DFT results

* Ga2O3 in the amorphous state, Ga atom (bonded to 5 O; 3.19 Å from the defect) at an O vacancy (charge +2; the missing O was bonded to 4 Ga; nearest metals Ga at 2.0 Å, Ga at 2.1 Å, Ga at 2.5 Å, Ga at 2.7 Å and Ga at 3.1 Å): r2SCAN (remark: such values missed their lab check; a learned potential made the glass) quadrupole coupling C_Q of ⁷¹Ga -12.3 MHz, field-gradient asymmetry η 0.83
* OH-terminated α-cristobalite SiO2(101) with 4.9 single Si-OH groups per nm², band of the wag of NH2 bonded to Hf and N (mixed with the bend of OH bonded to Hf and Si; one mode per cell) at the reacting site after the step O-HfCl3* + N2H4 → O-HfCl2(NHNH2)* + HCl (earlier: HfCl4 binds at O-H and loses Cl as HCl), 1.6 nm² surface cell: PBEsol (remark: not checked against measurements; another conformer than in r2SCAN+rVV10; the product may have lower forms) infrared intensity (per cell, field normal to the surface) 170 km/mol
* vacant O site with 2 N occupying 2 adjacent O sites, near the amorphous Al2O3/amorphous InGaZn4O7 interface, distance from interface 1 into the amorphous Al2O3: 0.1 Å: r2SCAN (remark: one site in one model; shallow levels aren't counted; involves a charge at which two N have bonded as N2 or its anion; the defect moves or rebonds away from this site; includes a wider rearrangement of the stack) stable charge with the Fermi level at the VBM of amorphous InGaZn4O7 6 e
* the aqueous cleavage of the Sn-O bond of Sn(OH)F2-OSn(OH)3 (a cluster model of SnO2) by F⁻, 3 further explicit waters, etchant at 1 mol/L, a path on which the metal first binds the new group: LC-ωPBE-D3(BJ)/SMD//B3LYP-D4 (remark: this method missed its lab check; the change with temperature is unreliable; the metal has fewer neighbors than in many solids, so may react far more easily than its film; the metal may hold too few waters; ωB97M-V's barriers on metals are below measured ones; forms with a further bridge, which can be much lower, were left out) log10 of the Eyring rate per bond in s⁻¹ (80 °C, 1 mol/L of etchant) 2.3
* 4H-SiC [P63mc], Si–Sc complex (Si_C–Sc_Si), 4H polytype, charge +3, on the Si site with 4 C at 1.88 to 1.89 Å and the C site with 4 Si at 1.89 Å, atom: Si with 4 C at 1.82 to 1.91 Å, 1 Sc at 2.30 Å and 3 Si at 2.40 to 2.44 Å, part of the defect: HSE06 ΔSCF on r²SCAN geometries (remark: such values missed their lab check; the frozen core may make Si's shifts 10 to 20% too large) core-level Si 2p binding-energy shift (relative to the mean over Si's sites in the perfect crystal) 1.98 eV
* cyclo[CCHCHCHCH] adsorbed on Ni-terminated δ-Ni2Si(100) (axes b < a < c) precovered with 15.3 Si per nm², 1.05 nm² cell: r²SCAN+rVV10//rev-vdW-DF2 (remark: the same calculation in rev-vdW-DF2 missed its lab check on clean surfaces) formation energy (against CH4(g) and H2(g)) 6.32 eV, change in adsorption energy from the clean surface (positive if weaker) 0.36 eV
* adsorbate-free Pd (111) facet, N atom (in C6H18N3Si; bonded to 2 C and Si, and to Pd of the surface; one of 2 alike) of reacted SiH(NMe2)3 (split into C6H18N3Si (on Pd) and H (on Pd)), at a coverage of 0.95/nm²: r²SCAN+rVV10 (remark: other products may be lower) shortest bond length N-C 1.47 Å, longest bond length N-C 1.48 Å, bond length N-Si 1.82 Å, bond length N-Pd (to the surface) 2.20 Å, height above the adsorbate-free surface's top heavy atom 2.3 Å
* Al(CH3)2Cl(ads) → Al(CH3)2(ads) + Cl(ads) on Al3Ta(110) (Al termination, Ta precoverage 17.9 nm⁻²), supercell area of 1.4 nm²: RPBE//rev-vdW-DF2 (remark: a bond is so stretched that an adsorbate may be little more than its pieces; an adsorbed state may be short-lived; it may split as it lands; no saddle was found on the path) energy of the proposed path's top above the adsorbed reactant 0.29 eV
* the reaction CH2* → CH* + H* on Al/Cu-terminated θ-CuAl2(101): rev-vdW-DF2 C-H distance in the transition state (breaking bond) 1.76 Å, magnitude of the transition state's imaginary frequency (rigid slab) 985 cm-1, net Bader charge on the adsorbate in the transition state -1.61 e, zero-point correction to the forward barrier -0.12 eV
* interstitial Y in amorphous SiBCN containing 8% H, charge state +3, E_F at midgap, averaged over the lowest-energy site of each cell: PBEsol on r²SCAN geometries (remark: not checked against measurements; the glass is a bond-switching model; the guest binds to a flaw of the glass in some cells; the glass settled further in some cells) solution energy (against bulk Y) -1.50 eV, solution energy (against a free Y atom) -6.11 eV
* Ru2Al3 [I4/mmm], freestanding 0.92-nm-diameter nanowire oriented along the [100] direction, 15-atom Al9Ru6 repeat unit: r2SCAN mean change in bond length on relaxing from the ideal cut -1.0 %, largest distance between nuclei across the wire 8.2 Å
* GaP [F-43m], Si on P's site at the P core of the perfect 60° dislocation, Burgers vector 1/2⟨110⟩, line along ⟨110⟩, glide plane (111), core structure: glide set, with a 5/7 ring and a single period, one defect per 15.4 Å of line: r2SCAN (remark: this method missed its lab check in Si) binding energy to the dislocation (positive if they attract, charge 0) 0.67 eV
* amorphous ternary oxide containing gallium and zinc in a mole ratio of 1 to 5, Zn atom (bonded to 4 O; 2.46 Å from the defect) at interstitial H (charge +1; as a hydroxyl; nearest metals Zn at 2.3 Å, Zn at 2.3 Å, Zn at 2.5 Å, Zn at 2.6 Å and Zn at 2.6 Å): HSE06 on r²SCAN geometries (remark: such values missed their lab check; a learned potential made the glass; the sign means little, as η is near 1) quadrupole coupling C_Q of ⁶⁷Zn -21.7 MHz
* monoclinic ZrO2 [P21/c], H–Ta complex (H_i–Ta_Zr), charge 0, atom: O with 1 Ta at 1.96 Å and 2 Zr at 2.11 to 2.22 Å, 2.0 Å from the defect: PBEsol ΔSCF on r²SCAN geometries (remark: such values missed their lab check) core-level O 1s binding-energy shift (relative to the same site in the perfect crystal) 0.33 eV, core-level O 1s binding-energy shift (relative to the mean over O's sites in the perfect crystal) 0.11 eV
* heterobilayer of monolayer H-MoTe2 over a polar monolayer of CuGaP2Se6, √3×√3 on 1×1 cells, rotated by 30°, the polar layer strained to fit, the polar layer's dipole towards H-MoTe2, which lies on its side with the Cu: rev-vdW-DF2 (remark: not checked against measurements; the polarity is only the starting one, as the polar layer doesn't keep both; sensitive to the choice of valence shells) interlayer binding energy 22.13 meV/Å², interlayer spacing between the facing atomic planes 3.330 Å
* amorphous Ga-Zn oxide (Ga:Zn = 1:2), O atom (bonded to 4 Zn; 2.68 Å from the defect) at an O vacancy holding two H (charge 0; as two H on metals; the missing O was bonded to 1 Ga and 3 Zn; nearest metals Ga at 1.7 Å, Zn at 2.2 Å, Zn at 2.4 Å, Zn at 2.5 Å and Zn at 3.3 Å): r2SCAN (remark: such values missed their lab check; a learned potential made the glass; includes a lasting rearrangement of the glass) quadrupole coupling C_Q of ¹⁷O 3.02 MHz, field-gradient asymmetry η 0.32
* aqueous cleavage of the Si-Si bond of Si(OH)-Si across the dimer of a nine-atom cage cut from Si(100) and capped with H (a cluster model of silicon) by F⁻, 3 additional explicit water molecules, 1 M etchant, associative mechanism: ωB97M-V/C-PCM//B3LYP-D4 (remark: this method missed its lab check) Gibbs energy of the first transition state relative to the separated reactants (Si-F forms, 25 °C) 31.2 kJ/mol
* amorphous ternary oxide containing indium and gallium in a mole ratio of 1 to 2, O atom (bonded to 2 In and 1 Ga; 3.45 Å from the defect) at interstitial H (charge -1; as H on metal; nearest metals Ga at 1.5 Å, Ga at 2.8 Å, Ga at 3.0 Å, Ga at 3.3 Å and In at 3.4 Å): HSE06 on r²SCAN geometries (remark: such values missed their lab check; a learned potential made the glass; usually not the lowest form at this charge) quadrupole coupling C_Q of ¹⁷O 6.48 MHz
* amorphous ternary oxide containing indium and zinc in a mole ratio of 1 to 3, O atom (bonded to 3 In and 1 Zn; 3.88 Å from the defect) at interstitial H (charge -1; as a hydroxyl; nearest metals Zn at 2.4 Å, Zn at 2.9 Å, In at 2.9 Å, Zn at 2.9 Å and In at 3.0 Å): r2SCAN (remark: not checked against measurements; a learned potential made the glass; it may ionize in a larger cell; metals trap two of the electrons, and in HSE06 such forms are almost never as stable as charge +1; includes a lasting rearrangement of the glass; without the cell's charged background, about 0.2 eV higher per unit of positive charge; with the core hole its sign may differ) initial-state O 1s binding-energy shift (relative to its element's mean in the defect-free film) 0.09 eV, initial-state O 1s binding-energy shift (relative to the same atom without the defect) 0.01 eV
* PdSi [Pnma], free-standing (010) slab, 1.21 nm thick,, 7 atomic layers thick, [001] transport direction, T = 300 K: RPBE on rescaled r²SCAN geometries (remark: not checked against measurements) ballistic conductance per width 5.69 G₀/nm, ballistic conductance per cross-sectional area 0.361 ×10¹⁵ S/m², ratio to the bulk's ballistic conductance per area 0.817, ratio to the bulk's conductivity (at the same constant relaxation time) 0.512
* AlN, Zr–S complex (Zr_Al–S_N), charge -1, spin 1/2, about C1 symmetry, nucleus: Al with 3 N at 1.85 to 1.87 Å and 1 S at 2.18 Å, 3.77 Å from the atom with the most spin: DD-PBE0 on HSE06 geometries (remark: the ground state is unsure) quadrupole coupling eQVzz/h of ²⁷Al 7.74 MHz, net spin on the atom (in its Voronoi cell) 0.013 electrons
* hydrogen transfer to the surface (Si3H8* → SiH3SiHSiH3* + H*) on tetragonal WSi2(112) with Si termination and an initial Si adatom density of 9.6 nm⁻², supercell area of 1.24 nm²: optB88-vdW//rev-vdW-DF2 (remark: the same calculation in rev-vdW-DF2 missed its lab check on clean surfaces' barriers) activation barrier from the adsorbed reactant 0.37 eV, energy of the transition state relative to the gas-phase reactant -0.50 eV
* bulk diffusion of B in Ir: RPBE (remark: the same calculation in r2SCAN missed its lab check) energy of the substitutional B above the most stable state of B there 0.68 eV, energy of the interstitial B above the most stable state of B there 0.00 eV
* unsupported (110) slab of rutile TiO2 (space group P42/mnm) containing 6 cation layers, 2×1 cell, bare, 2 La and 1 V_O per 38 Å² cell with La substituted for Ti, dopants in the outermost cation layer: one-shot HSE06 on r²SCAN+rVV10 orbitals and geometries (remark: the same calculation in r2SCAN+rVV10 missed its lab check) segregation energy from the film's middle (negative if favorable) -0.215 eV per La
* P_Mo substitution at the coincidence-site-lattice interface between tetragonal MoSi2(110) and β-Si3N4(0001), solute coverage 1 atom per 0.53 nm², 3:1 coincidence cell, 29.9° rotation, Si3N4 strained 3.1% and 2.8%: PBEsol (remark: the same calculation in r2SCAN missed its lab check; an idealized interface, with no sites tried inside the Si3N4; the fracture surfaces are metastable) Rice-Wang change in the work of separation per solute atom (negative if embrittling) (solute on the MoSi2 fracture surface) 0.04 eV
* amorphous ternary oxide containing gallium and zinc in a mole ratio of 2 to 1, O atom (bonded to 2 Ga and 1 Zn; 2.59 Å from the defect) at interstitial H (charge -1; as a hydroxyl; nearest metals Ga at 2.2 Å, Ga at 2.2 Å, Zn at 2.4 Å, Ga at 2.9 Å and Ga at 3.1 Å): HSE06 on r²SCAN geometries (remark: such values missed their lab check; a learned potential made the glass; metals trap two of the electrons) quadrupole coupling C_Q of ¹⁷O 5.19 MHz
* Si substituting for Ru at the coincidence interface of RuAl(110) with Si-terminated 3C-SiC(111), solute coverage 1 atom per 1.64 nm², 13:20 coincidence cell, 16.1° rotation, SiC strained 0.8% and -1.3%: PBEsol (remark: not checked against measurements; an idealized interface, with no sites tried inside the SiC) segregation energy from a substitutional site in bulk RuAl (negative if bound) (most stable site) -0.67 eV
* Si, Bi–Bi complex (Bi_Si–Bi_Si), M_tot = 0 μ_B at q = +2, M_tot = 1 μ_B at q = +1: HSE06 (remark: one charge is never the lowest (negative U); the pair isn't bound at some charges; depends on the cell's size) transition level above valence band (+2/+1) 0.81 eV, transition level below conduction band (+2/+1) 0.33 eV
* In_Hf defect near the interface between amorphous HfO2 and the amorphous InGa3Zn2O8 beneath it, z = 1.5 Å into a-HfO2 (z = 0 at interface 1), bonding neighbors: 5 O: HSE06 (remark: one site in one model; the glass itself may hold the carrier; this method missed its lab check) vertical level above valence band of amorphous InGa3Zn2O8 (charge 0 to -1) 2.08 eV, relaxation energy after the vertical transition (charge 0 to -1) 1.35 eV, mass-weighted displacement ΔQ between the charge states (0/-1) 4.9 amu^½ Å
* amorphous ternary oxide containing gallium and zinc in a mole ratio of 1 to 1, Zn atom (bonded to 5 O; to 4 O without the defect; 3.85 Å from the defect) at interstitial H (charge -1; as a hydroxyl; nearest metals Ga at 2.4 Å, Ga at 2.6 Å, Zn at 2.7 Å, Ga at 2.8 Å and Ga at 2.8 Å): LAK on r²SCAN geometries (remark: such values missed their lab check; a learned potential made the glass; metals trap two of the electrons) quadrupole coupling C_Q of ⁶⁷Zn 28.8 MHz
* P on Si's site near the interface of SiO2 on Si(001) (model 3), 7.7 Å on the silicon side of interface no. 1: TASK (remark: one site in one model; shallow levels aren't counted) stable charge across the gap of Si 1 e
* reaction Ru(Me-amd)2(CO)2* → Ru(Me-amd)(CO)2* + Me-amd* on Ru(0001), Me-amd: N,N'-dimethylacetamidinate: rev-vdW-DF2 (remark: this method missed its lab check; DFT didn't follow the whole path) activation barrier from the adsorbed reactant 0.33 eV, energy of the transition state relative to the gas-phase reactant -4.39 eV